Formula  Symmetry  Case  Theory  Remark  Result
InGaZnO4  P2/m  Al on Zn's site next to a vacancy of Zn, with its cations ordered, net spin 1 μB at charge 0 and 0 μB at charge -1  HSE06  one charge is never the lowest (negative U)  offset ΔQ of the potential energy curve minima for charge states 0 and -1 3.67 amu^½ Å; largest shift in atomic position between the relaxed 0 and -1 charge states 0.25 Å
cubic Y2O3  Ia-3  Sc on Y's site, on the Y site with 6 O neighbours at a mean 2.28 Å, net spin 1 μB at charge +1 and 0 μB at charge 0  HISS  -  offset ΔQ of the potential energy curve minima for charge states +1 and 0 2.87 amu^½ Å; largest shift in atomic position between the relaxed +1 and 0 charge states 0.21 Å
β-Si3N4  P63/m  Mg_{Si}-Si_{N}, nitrogen site having 3 silicon neighbours, mean distance 1.73 Å, excess of spin-up over spin-down worth 1 μB at charge +2 and 0 μB at charge +1, charge +2 relaxed to a metastable form  DD-r2SCAN  -  offset ΔQ of the potential energy curve minima for charge states +2 and +1 1.74 amu^½ Å; largest shift in atomic position between the relaxed +2 and +1 charge states 0.23 Å
sphalerite ZnSe  -  Au_{Zn}, spin magnetic moments of 2 and 1 μB in charge states +1 and 0, respectively  HSE06  -  offset ΔQ of the potential energy curve minima for charge states +1 and 0 4.99 amu^½ Å; largest shift in atomic position between the relaxed +1 and 0 charge states 0.27 Å
rutile SnO2  -  Mo_{Sn}, spin magnetic moments of 1 and 2 μB in charge states +1 and 0, respectively  DD-r2SCAN  -  offset ΔQ of the potential energy curve minima for charge states +1 and 0 1.13 amu^½ Å; largest shift in atomic position between the relaxed +1 and 0 charge states 0.09 Å
substitutional In on the Si site near the a-SiO2/a-InGaZnO4 interface, model 2  -  3.0 Å from interface 1 in a-SiO2, coordinated by 4 O  HSE06  one site in one model; a metastable level; involves a charge at which the stack's own anions bond to each other; this method missed its lab check; includes rebonding  total mass-weighted displacement, +1/0 8.1 amu^½ Å
beta-Ga2O3  C2/m  Ca_{Ga}-V_{Ga}, Ga sites with 4 O ligands, mean bond length 1.84 Å, and 6 O ligands, mean bond length 2.00 Å, net spin moment 0 μB when the charge is -2 and 1 μB when it is -3, metastable geometry at charge -2  r²SCAN  one charge is never the lowest (negative U); may be a broken-symmetry spin state; the pair isn't bound at some charges; an unsure charge correction  offset ΔQ of the potential energy curve minima for charge states -2 and -3 2.02 amu^½ Å; largest shift in atomic position between the relaxed -2 and -3 charge states 0.12 Å
corundum (Al2O3)  -  Ni_{i}, spin magnetic moments of 2 and 1 μB in charge states +2 and +1, respectively  r²SCAN  -  offset ΔQ of the potential energy curve minima for charge states +2 and +1 1.48 amu^½ Å; largest shift in atomic position between the relaxed +2 and +1 charge states 0.17 Å
zinc blende Si0.5Ge0.5  -  V_{Ge}-V_{Ge}, ordered alloy, total magnetic moment 0 μB for q = 0 and 1 μB for q = -1  HISS  the same atoms are lower as another defect; the spin is unsure; may be a broken-symmetry spin state  offset ΔQ of the potential energy curve minima for charge states 0 and -1 2.49 amu^½ Å; largest shift in atomic position between the relaxed 0 and -1 charge states 0.33 Å
wurtzite AlN  P63mc  B on Al's site next to a vacancy of N, net spin 1 μB at charge -2 and 0 μB at charge -3, in a metastable form at charge -2  HSE06  it has rearranged away from the named sites; one charge is never the lowest (negative U); the same atoms are lower as another defect  offset ΔQ of the potential energy curve minima for charge states -2 and -3 1.98 amu^½ Å; largest shift in atomic position between the relaxed -2 and -3 charge states 0.27 Å
3C-SiC  -  F_{C}, spin magnetic moments of 1 and 0 μB in charge states +2 and +1, respectively  HISS  -  offset ΔQ of the potential energy curve minima for charge states +2 and +1 4.55 amu^½ Å; largest shift in atomic position between the relaxed +2 and +1 charge states 0.73 Å
Ga interstitial near the amorphous HfO2/amorphous In3GaZn2O8 interface  -  0.0 Å into the amorphous In3GaZn2O8 from interface 2, bonded to 4 O at charge +3, bonded to 1 Ga + 3 O at charge +1  HSE06  one site in one model; one charge is only metastable; the glass itself may hold the carrier; includes a wider rearrangement of the stack; not converged with the cell's size; this method missed its lab check; includes rebonding  total mass-weighted displacement, +3/+1 30.2 amu^½ Å